DFT-r2SCAN gives monoclinic Lu2O5Ru (No. 12) a density of 8.82 g/cm^3, a formation energy ΔE_cp relative to the most competing phases of 19 meV/atom and a cohesive energy E_c of 6.50 eV/atom.
DFT-r2SCAN predicts that CaCdSe2 (R-3m) has a density of 5.25 g/cm^3, a formation energy ΔE_cp relative to the most competing phases of 77 meV/atom and a cohesive energy E_c of 3.52 eV/atom.
DFT-r2SCAN predicts that tetragonal Al3Co4Mn4N16P4Si (No. 81) has a density of 4.57 g/cm^3, a formation energy ΔE_cp relative to the most competing phases of 25 meV/atom, a cohesive energy E_c of 5.02 eV/atom and a DOS at the Fermi level of 0.24 per eV per atom.
DFT-r2SCAN gives orthorhombic GeN4Zr2 (No. 19) a density of 5.77 g/cm^3 and a cohesive energy E_c of 6.13 eV/atom.